DFT results

| Compound | Space group | Functional | Result | experimental value |
|---|---|---|---|---|
| Hf₄Ge₂N₃ | P3̄m1, #164 | DFT (r2SCAN) | ρ 11.70 g/cm3; E_hull (compound itself excluded from the hull) 274 meV/atom; atomisation energy per atom 6.45 eV atom⁻¹; density of states at the Fermi level 0.15 per eV per atom | - |
| Hf3WC4 | P63/mmc | DFT (r2SCAN) | ρ 13.49 g/cm3; E_hull (compound itself excluded from the hull) 17 meV/atom; atomisation energy per atom 8.03 eV atom⁻¹; density of states at the Fermi level 0.06 per eV per atom | - |
| vanadium dioxide | P1̄, #2 | r2SCAN+U | ρ 4.02 g/cm3; E_hull (compound itself excluded from the hull) 8 meV/atom | VO2 (P21/c): density = 4.65 g/cm³ |
| TaSbO₅ | Cc, #9 | DFT (r2SCAN) | ρ 7.72 g/cm3; E_hull (compound itself excluded from the hull) -18 meV/atom; atomisation energy per atom 5.80 eV atom⁻¹ | - |
| CsTaTeO6 | P4122 | DFT-PBEsol | ρ 6.46 g/cm3 | - |
| wurtzite-derived Zn₃WN₄ | - | DFT (r2SCAN) | ρ 7.43 g/cm3; E_hull (compound itself excluded from the hull) -188 meV/atom; atomisation energy per atom 4.36 eV atom⁻¹ | - |
| Ba₂Nb₂O₅N | P4/mmm, #123 | DFT (r2SCAN) | ρ 6.66 g/cm3; E_hull (compound itself excluded from the hull) 0 meV/atom; atomisation energy per atom 6.44 eV atom⁻¹; density of states at the Fermi level 0.20 per eV per atom | - |
| Ni₂Rh₃Pt₃ | Im3̄m, #229 | DFT (r2SCAN) | ρ 15.32 g/cm3; E_hull (compound itself excluded from the hull) 33 meV/atom; atomisation energy per atom 5.38 eV atom⁻¹; density of states at the Fermi level 1.12 per eV per atom | - |
| MnReO₅ | I4̄, #82 | DFT (r2SCAN) | ρ 5.61 g/cm3; atomisation energy per atom 5.36 eV atom⁻¹ | - |
| Nd2Sc2SnSiO | C2/m | DFT (r2SCAN) | ρ 5.82 g/cm3; E_hull (compound itself excluded from the hull) 2 meV/atom; density of states at the Fermi level 0.40 per eV per atom | - |
| CsPb5ScO12 | C2/m | r2SCAN+rVV10 | ρ 7.65 g/cm3; E_hull (compound itself excluded from the hull) 6 meV/atom; atomisation energy per atom 4.36 eV atom⁻¹ | - |
| MgInAlP₂Se | Pc, #7 | r2SCAN+rVV10 | ρ 3.57 g/cm3; E_hull (compound itself excluded from the hull) 50 meV/atom; atomisation energy per atom 3.81 eV atom⁻¹ | - |
| Cu₂FeInSe₄ | I4̄2m, #121 | r2SCAN+rVV10 | ρ 5.65 g/cm3; E_hull (compound itself excluded from the hull) 32 meV/atom; atomisation energy per atom 3.75 eV atom⁻¹ | - |
| K2Y4C6Te5 | P-3m1 | r2SCAN+rVV10 | ρ 4.87 g/cm3; E_hull (compound itself excluded from the hull) 110 meV/atom; atomisation energy per atom 5.55 eV atom⁻¹; density of states at the Fermi level 0.36 per eV per atom | - |
| Y₂MgSiO₆ | P2₁/c, #14 | DFT (r2SCAN) | ρ 5.24 g/cm3; E_hull (compound itself excluded from the hull) 63 meV/atom; atomisation energy per atom 6.62 eV atom⁻¹ | - |
| LiSr₅GdMg₅O₁₂ | P2₁, #4 | DFT (r2SCAN) | ρ 4.87 g/cm3; E_hull (compound itself excluded from the hull) 87 meV/atom; atomisation energy per atom 5.29 eV atom⁻¹ | - |
| Na₂Ca₂(SO₄)₃ | I2₁3, #199 | DFT-PBEsol | ρ 2.72 g/cm3; E_hull (compound itself excluded from the hull) 50 meV/atom | - |
| half-Heusler MnCoSb | - | DFT (r2SCAN) | ρ 7.84 g/cm3; atomisation energy per atom 3.64 eV atom⁻¹; density of states at the Fermi level 0.676 per eV per atom | - |
| Hf₁₅AsO₃₂ | P1, #1 | DFT (r2SCAN) | ρ 9.77 g/cm3; E_hull (compound itself excluded from the hull) 26 meV/atom; atomisation energy per atom 7.56 eV atom⁻¹ | - |
| Mg₂RhTe₃ | P6₃/mmc, #194 | DFT (r2SCAN) | ρ 6.08 g/cm3; E_hull (compound itself excluded from the hull) 172 meV/atom; atomisation energy per atom 3.28 eV atom⁻¹; density of states at the Fermi level 0.32 per eV per atom | - |
| Ca10CoCr9O38(O2) | C2 | r2SCAN+U | ρ 3.17 g/cm3; E_hull (compound itself excluded from the hull) 45 meV/atom | - |
| Hg3Hf6N4 | R-3m | DFT (r2SCAN) | ρ 14.39 g/cm3; E_hull (compound itself excluded from the hull) 52 meV/atom; atomisation energy per atom 5.72 eV atom⁻¹; density of states at the Fermi level 0.44 per eV per atom | - |
| gold | Pmmm, #47 | r2SCAN+rVV10 | ρ 17.75 g/cm3; atomisation energy per atom 3.75 eV atom⁻¹; density of states at the Fermi level 0.258 per eV per atom | Au (Fm-3m): cohesive energy = 3.78 eV per atom (0 K); Au (fcc, Fm-3m): density = 19.29 g/cm³ (293 K) |
| Sm₂ErAu₃Sb₄ | I4̄2d, #122 | DFT (r2SCAN) | ρ 10.44 g/cm3; E_hull (compound itself excluded from the hull) 3 meV/atom | - |
| Hf4Nb6InSn4C8 | P2/m | DFT (r2SCAN) | ρ 8.98 g/cm3; E_hull (compound itself excluded from the hull) 47 meV/atom; atomisation energy per atom 6.74 eV atom⁻¹; density of states at the Fermi level 0.27 per eV per atom | - |
| ZrNbSi | Pnma, #62 | DFT (r2SCAN) | ρ 6.50 g/cm3; E_hull (compound itself excluded from the hull) -51 meV/atom; atomisation energy per atom 6.41 eV atom⁻¹; density of states at the Fermi level 0.56 per eV per atom | - |
| Ca₈Mo₇O₂₈(AsO₄) | P4̄, #81 | r2SCAN+U | ρ 4.24 g/cm3; E_hull (compound itself excluded from the hull) 26 meV/atom; density of states at the Fermi level 0.24 per eV per atom | - |
| nickel bismuthide | Cmcm, #63 | DFT-PBEsol | ρ 12.17 g/cm3; E_hull (compound itself excluded from the hull) 76 meV/atom; density of states at the Fermi level 0.62 per eV per atom | - |
| mercuric chromate | Cmcm, #63 | r2SCAN+U | ρ 5.84 g/cm3; E_hull (compound itself excluded from the hull) -9 meV/atom | HgCrO4 (P21/c): density = 6.14 g/cm³ |
| Li5AlO4 | Pmmn | DFT (r2SCAN) | ρ 2.27 g/cm3; E_hull (compound itself excluded from the hull) 6 meV/atom; atomisation energy per atom 4.67 eV atom⁻¹ | Li5AlO4 (phase not stated): density = 2.22 g/cm³ |
| magnesium gallate | P3̄m1, #164 | r2SCAN+rVV10 | ρ 4.94 g/cm3; atomisation energy per atom 5.08 eV atom⁻¹ | MgGa2O4 (spinel, Fd-3m): density = 5.298 g/cm³ (X-ray density) |
| montroseite vanadium(III) oxyhydroxide | - | DFT (r2SCAN) | ρ 3.99 g/cm3; atomisation energy per atom 5.24 eV atom⁻¹; density of states at the Fermi level 0.074 per eV per atom | density = 4 g/cm³ (montroseite) |